We ran r²SCAN+U on Cu11Mn13O32 (space group #12) (remark: without scattering by electrons or spins) and found that its r2SCAN+U BTE mean phonon thermal conductivity at 300 K neglecting phonon-isotope scattering is 4.65 W/mK.
We ran r²SCAN+U on Ni34Mn3O40 (space group #139) (remark: without scattering by spins) and found that its r2SCAN+U BTE mean phonon thermal conductivity at 300 K neglecting phonon-isotope scattering is 16.70 W/mK.